Calculated properties

## Ge6Si (space group C2/m)
PBE results
shortest distance between two atoms other than H: 2.428 Å

## SnSiGe (space group Cm)
PBE results
shortest distance between two atoms other than H: 2.428 Å